[HSE03] GaAl2BP4 (11-20) surface (space group P3m1), 5.5 Å film: theoretical band-gap energy = 0.78 eV
[HISS] Ti4AuC2Sb (space group P-6m2): DOS within ~0.4 eV of E_F = 0.423 states/eV per atom
[OFR2] lithium orthotantalate (Li3TaO4) (space group P2/c), substitutional P on the O site (5-fold site), 1 in 16: max. atomic spin moment m_s = 0.321 Bohr magnetons
[AM05] PdNi2InSb (space group P3m1): DOS within ~0.4 eV of E_F = 0.547 states/eV per atom
[rev-vdW-DF2] ordered CdS0.75Se0.25 (space group Pm), neutral missing Se atom, 32-atom cell: theoretical largest eigenvalue gap in the neighborhood of the Fermi level = 1.343 eV, theoretical occupied-unoccupied gap = 1.343 eV
[DFT-PBEsol] Na4La2TcReN8 (space group C2): average bond length from Re to its 4 closest atoms = 1.831 Å, average bond length from Tc to its 4 closest atoms = 1.804 Å
[TM] tetragonal barium molybdate, substitutional Rh on the Mo site, 1 in 4 (remark: doubtful: it includes the strain energy of another functional's geometry): energy of substitution = 8.08 eV
[r²SCAN+D4] lanthanum bismuth selenide (La3BiSe2) (space group P-3m1), substitutional Te on the Se site, 1 in 8: DOS within ~0.4 eV of E_F = 0.497 states/eV per atom
[PBEsol+DMFT] V3PtS7Te (space group R3m): largest long-lived d-shell local moment in the paramagnetic state = 0.900 Bohr magnetons, highest instantaneous on-site magnetic moment of the d electrons = 1.972 Bohr magnetons, quasi-particle mass in units of the bare band mass = 1.896
[PBEsol+SOC] HfTaSi2C4 (space group P3m1): DOS within ~0.4 eV of E_F = 0.253 states/eV per atom
[DFT-r2SCAN] cesium rubidium magnesium bromide (CsRb2MgBr5) (space group Immm), (100) facet, 5.2 Å film: ionisation energy = 5.64 eV
[SevenNet-l3i5 (machine-learned potential)] Ba4Ag4ZnCoO4Se4 (space group Cmmm): maximum zone-centre phonon frequency ω_max of the modelled cell = 419.2 cm^-1